1. gas-phase abstraction Pt(CH3)3Cp + F → Pt(CH2)(CH3)2Cp + HF: PBE0-D3(BJ)//ωB97X-D3(BJ) (remark: the same calculation in ωB97M-V missed its lab check on transition metals' reaction enthalpies) reaction enthalpy at 298 K -146.2 kJ/mol